Computed values

[HSEsol+SOC] Al2Ag3Ca (space group No. 65): volume = 19.2 Å³ per atom
[optB86b-vdW] Hf2MoIn (space group P4/mmm), at 6 GPa: density of states within about 0.2 eV of the Fermi level = 0.551 states/eV per atom, mean Fermi velocity = 4.337 10⁵ m/s
[DFT (r2SCAN)] HfCr5Ga2 (space group P-4m2): density of states within about 0.2 eV of the Fermi level = 0.747 states/eV per atom
[N12-SX] ZnAg2GeSe4 (space group No. 82): volume = 25.0 Å³ per atom
[AK13] In2Ga2P3Bi (space group No. 35): computed band gap = 0.45 eV
[vdW-DF] Al5ScN6 (space group No. 157): computed smallest direct gap = 3.951 eV
[DFT (r2SCAN)] YIr4In (space group F-43m): density of states within about 0.2 eV of the Fermi level = 0.982 states/eV per atom, Drude plasma energy (mean over directions) = 3.456 eV, resistivity times mean free path, ρλ (mean over directions) = 11.80 10⁻¹⁶ Ω m²
[DFT (r2SCAN)] Sc2RuCo3 (space group R-3m): formation energy = -0.35 eV per atom
[Tersoff (force field)] 15R-SiC, +1.6% equibiaxial strain in (11-20): energy relative to the unstrained cell = 8.971 meV/atom, mean in-plane stress, positive in tension = 8.650 GPa
[EAM (force field)] Pt2TaAg (space group No. 25): bulk modulus = 113 GPa
[PET-OMat-S (machine-learned potential)] AgLuSe2 (space group No. 10): formation energy = -1.18 eV per atom
[Stillinger-Weber (force field)] ordered Cd0.6Hg0.4Se (space group No. 160): volume = 27.9 Å³ per atom
[DFT (LDA)] Pd2BaP4 (space group No. 139): density of states within about 0.2 eV of the Fermi level = 0.288 states/eV per atom
[DFT (r2SCAN)] MoRuV6 (space group No. 38): volume = 13.5 Å³ per atom
[DD-RSH-CAM] MgS (space group No. 186), starting from the P63mc structure: computed smallest direct gap = 5.373 eV
[r²SCAN+D3(BJ)-ATM] Mg3BeTe4 (space group No. 8): mean electronic relative permittivity = 5.437, long-wavelength refractive index (mean over directions) = 2.332